Simulation summary

Ge1 Li1 [#141], (001)-oriented surface, slab thickness = 22.9 Å
functional: DFT-PBE
remark: doubtful: it includes the strain energy of another functional's geometry
γ_surf: 0.42 J/m²